{"compound": "Σ17 (334)[1-10] symmetric tilt grain boundary in bcc W", "method": "r2SCAN", "smallest distance between two W atoms [Å]": 2.45}